DFT results

amorphous SiO2 with 4.1 OH per nm², reaction O-H* + CoCp2 → O-Co(C5H5)* + CpH (CoCp2 = bis(cyclopentadienyl)cobalt), 1.45 nm² cell; r²SCAN+rVV10 (remark: not checked against measurements; its electronic state is in doubt; one patch of a glass that a learned potential made; other bonds change too; the slab has a lower form); net reaction energy with reactants and products at infinite separation: 0.54 eV; desorption energy E<sub>des</sub> of the gas-phase product: 1.19 eV